{"formula": "monoclinic ZrO2", "case": "nearest-neighbor F_O–Si_Zr pair, charge 0, spin 1/2, on the O site with 4 Zr at a mean 2.21 Å, about C1 symmetry, nucleus: O with 3 Zr at 2.07 to 2.15 Å, 2.85 Å from the atom with the most spin", "xc": "DD-PBE0 on HSE06 geometries", "remark": "this charge is never the stable one", "¹⁷O Fermi contact term [MHz]": -26.0, "¹⁷O anisotropic HFCC A_aniso (A∥ = A_iso + 2A_aniso) [MHz]": -2.64, "eQV_zz/h at the ¹⁷O nucleus [MHz]": -0.96, "net spin within the atom's Voronoi cell [electrons]": 0.034}
{"formula": "cubic GaAs", "case": "nearest-neighbor Mg_Ga–Se_As pair, charge 0, atom: As with 3 Ga at 2.42 to 2.43 Å and 1 Mg at 2.53 Å, 2.5 Å from the defect", "xc": "r²SCAN ΔSCF", "remark": "such values missed their lab check; one k-point can split like atoms by about 0.3 eV", "As 3d BE shift vs. pristine crystal [eV]": -0.43, "initial-state contribution to the As 3d core-level shift relative to the perfect crystal [eV]": -0.52, "final-state term of the As 3d CLS (referenced to the defect-free bulk) [eV]": 0.09}
{"formula": "Mg_5/β-Si3N4(10-10) with surface NH2 and NH densities of 4.5 and 4.5 nm⁻², respectively", "case": "lowest form found, unreacted with the surface", "xc": "r²SCAN+rVV10", "remark": "this method missed its lab check", "per-atom dissociation energy of the supported cluster into isolated adatoms [eV]": 0.54, "excess energy per atom relative to the bulk metal [eV]": 0.92, "Eb = (E_slab + n E_atom − E_cluster/slab)/n [eV]": 0.90, "energy to split into supported clusters of 3 and 2 atoms [eV]": 1.28}
{"formula": "fluorinated monoclinic HfO2(-111) with a surface F density of 18.3 × 10¹⁴ cm⁻²", "case": "C atom (bonded to 2 H, N and C; C-N 1.46 Å, C-C 1.53 Å; one of 3 alike) of intact adsorbed Hf(NEtMe)4, coverage 0.76 per nm²", "xc": "r²SCAN ΔSCF on r²SCAN+rVV10 geometries", "remark": "its lab check passed, but had no case like this; the surface is metastable, as it has a lower form; a bond of the surface opens", "EB(C 1s) (adsorbate-free surface E_vac = 0, calibrated to one experimental line) [eV]": 291.65}
{"formula": "NH3* → NH2* + H* on Ru(0001) already carrying 6.9 × 10¹⁴ Cl adatoms/cm²", "case": "1.02 nm² cell", "xc": "RPBE//rev-vdW-DF2", "activation energy from the adsorbed reactant [eV]": 1.96, "transition-state energy relative to the separately adsorbed products [eV]": 1.02, "transition-state energy relative to the gas-phase reactant [eV]": 1.43, "ETS(covered) − ETS(clean), both relative to the gas phase [eV]": 0.71}
{"formula": "gaseous borazine", "xc": "binary-encounter-Bethe (BEB) theory on Hartree-Fock orbitals with an ωB97M-V threshold", "remark": "this method missed its lab check", "total electron ionization (EI) cross-section maximum [Å²]": 12.1}
{"formula": "beta-Ga2O3", "sg": "No. 12", "case": "nearest-neighbor O_i–O_i pair, charge 0, at a 3-fold site of O, C1 but nearly Cs symmetry", "xc": "PBEsol at r²SCAN's lattice", "d(O–O), 2nd shortest at the defect, 80-site supercell with one k-point [Å]": 1.464, "length of the defect's shortest oxygen–oxygen bond in a supercell of 80 sites with one k-point [Å]": 1.462}
{"formula": "NbAs", "sg": "No. 109", "case": "cleavage on the (001) plane, NbAs-type structure, cut between atomic planes 1.97 Å apart, with Nb outermost on one side and As on the other", "xc": "PBEsol on rescaled r²SCAN geometries", "remark": "not checked against measurements", "unrelaxed cleavage energy (total for both faces) [J/m^2]": 4.53, "σ_max of the rigid traction–separation curve (estimated at the r²SCAN peak position) [GPa]": 30.7}